Computed values

## LaAl2Sb2 (space group P-3m1)
DFT (r2SCAN) results
density of states within about 0.2 eV of the Fermi level: 0.593 states/eV per atom
Drude plasma energy (mean over directions): 4.764 eV
Drude plasma energy (in the basal plane): 5.225 eV
Drude plasma energy (along c): 3.675 eV
resistivity times mean free path, ρλ (mean over directions): 14.31 10⁻¹⁶ Ω m²
resistivity times mean free path, ρλ (in the basal plane): 11.95 10⁻¹⁶ Ω m²

## AlB3P4 (space group P-43m)
PET-OMAD-S (machine-learned potential) results
formation energy: -0.22 eV/atom

## O3-NaScO2 (space group R-3m), under an applied pressure of 4 GPa
DFT (PBEsol) results
change in volume: -3.372 %

## RbKTe (space group F-43m)
DFT (LDA) results
formation energy: -1.03 eV/atom

## D022 vanadium trialuminide (space group I4/mmm)
AM05 results
remark: doubtful
density of states within about 0.2 eV of the Fermi level: 0.208 states/eV per atom

## MoVC2 (space group R-3m)
DFT (PBEsol) results
density of states within about 0.2 eV of the Fermi level: 0.548 states/eV per atom
mean Fermi velocity: 5.294 10⁵ m/s

## CdBi2O6 (space group P-31m)
DFT (PBEsol) results
remark: without LO-TO splitting
highest zone-center phonon: 549 cm-1

## CuAu-ordered Ga0.5Al0.5N, biaxially strained by -0.5% in the (001) plane
GW (G₀W₀@PBE) results
computed smallest direct gap: 4.355 eV

## YScInN3 (space group P3m1)
DFT (LDA) results
electron effective mass: 0.45 m_e

## rock-salt PbSe (space group Fm-3m), -0.5% biaxial strain in the (111) plane
DFT (PBEsol) results
lowest optical phonon at the zone centre (negative if imaginary): 49.51 cm⁻¹

## white tin (elemental tin), biaxially strained by +0.8% in the (001) plane
GFN1-xTB (tight binding) results
lowest optical phonon at the zone centre (negative if imaginary): -54.45 cm⁻¹

## Al3PAs2 (space group P3m1)
DFT (PBEsol) results
bulk modulus: 77 GPa